AlH3(NMe3) adsorbed on Ru(0001), with a quarter layer of O in hcp hollows (2×2), non-dissociative adsorption, θ = 0.99 nm⁻² by vdW-DF2 (remark: at best metastable, as a reacted form is lower in r2SCAN+rVV10) -> shortest bond from adsorbate H to surface Ru 1.76 Å